Simulation summary

According to DFT-LDA, Fe6NiPtN2 [Fm-3m] (remark: doubtful: it includes the strain energy of another functional's geometry) has an energy of mixing from Fe3PtN and Fe3NiN in the Pm-3m structure of 5.710 meV/atom.